Compound & Symmetry & Case & Theory & Result \\
\hline
Ba$_4$ICl$_7$ & Pm, #6 & neutral H$_{i}$ defect, 24-atom cell & LDA & net spin magnetic moment per cell 1 μ_B \\
MgSn$_5$O$_6$ & Cm, #8 & - & LDA & electron band mass 0.32 m_0 \\
InGa4N5 & I-4 & neutral Ga interstitial, 30-atom cell & r²SCAN & net spin magnetic moment per cell 1 μ_B; largest atomic spin magnetic moment 0.136 μ_B \\
Ga$_3$AlN$_3$P (010) surface & Cm, #8 & 5.0 Å film & r2SCAN+rVV10 & ionization potential 5.54 eV \\